Computed values

Task: estimate the r2SCAN+rVV10 result for SbICl₆ (P1̄).
Answer: quadrupole coupling size (I) 3264 MHz and highest NQR line (I) 979 MHz

Task: estimate the r2SCAN+U shifted to the HSE06 gap result for MgV₂P₂O₈ (C2/c).
Answer: refractive index at long wavelengths 1.73, electronic permittivity 2.98, refractive index at 589 nm 1.75, birefringence at long wavelengths 0.012, birefringence at 589 nm 0.014 and Abbe number 48

Task: estimate the r²SCAN result for BiIn₃Au₄Ba₂ (P4̄m2).
Answer: theoretical band gap 0.00 eV

Q: What does r²SCAN give for EuRuGeSi (P21/m)?
A: The theoretical band gap is 0.00 eV.

Task: estimate the r²SCAN result for Ag₄Ba₃Ge₄ (Immm).
Answer: states at the Fermi level per eV per atom of its element (Ba 5d) 0.49, states at the Fermi level per eV per atom of its element (Ag 4d) 0.094, states at the Fermi level per eV per atom of its element (Ge 4s) 0.027 and states at the Fermi level per eV per atom of its element (Ge 4p) 0.76

Q: What does r²SCAN give for Sn₃Rh₂NiSc₂La (Amm2)?
A: The field gradient Vzz (La) is 1.84 ×10²¹ V/m², the field gradient's asymmetry (La) is 0.96, the quadrupole coupling size (La) is 9.15 MHz, the highest NQR line (La) is 1.77 MHz, the field gradient Vzz (Sc) is 2.15 ×10²¹ V/m² and the field gradient's asymmetry (Sc) is 0.10.

Task: estimate the r²SCAN result for GaPtFeMn (Imm2).
Answer: volume 13.9 Å³/atom

Q: What does r²SCAN give for MgPt5Bi (P4/mmm)?
A: The interband ε2 (3 eV) is 13 and the interband ε2 (5 eV) is 5.4.

Task: estimate the r²SCAN result for Zn₅Ni₆Y₃ (Immm).
Answer: mean Bader basin volume (Y) 15.1 Å³, mean Bader basin volume (Ni) 15.0 Å³ and mean Bader basin volume (Zn) 16.4 Å³

When NiLaO3 (R-3c) is measured, the Curie-Weiss temperature is -1780 K (perovskite, metallic, weakly temperature-dependent susceptibility).
Q: What does r²SCAN give for rhombohedral NiLaO₃?
A: The Curie temperature is 396 K, the mean field temperature is 723 K, the Curie Weiss temperature is 696 K and the magnon bandwidth is 1040 meV.

Task: estimate the HSE result for ScNiCsS₃ (P2₁/m).
Answer: theoretical band gap 0.66 eV

Task: estimate the r²SCAN result for GaCo₈Hf₃ (R3m).
Answer: states at the Fermi level per eV per atom of its element (Hf 5d) 0.41, states at the Fermi level per eV per atom of its element (Co 3d) 0.99, states at the Fermi level per eV per atom of its element (Ga 4s) 0.046 and states at the Fermi level per eV per atom of its element (Ga 4p) 0.30